Computed values

Al4GaN5 [C2/m], neutral N self-interstitial, 30-site supercell, all Δμ = 0 relative to the elemental phases by MACE-MPA-0 (machine-learned potential) -> energy of formation 4.09 eV
HfNTi [Pmn21] by GGA-PBE -> lattice parameter a 3.151 Å, cell length b 5.213 Å, lattice parameter c 5.116 Å, D_calc 9.501 g cm⁻³, mean NN distance 2.145 Å, shortest interatomic contact 2.104 Å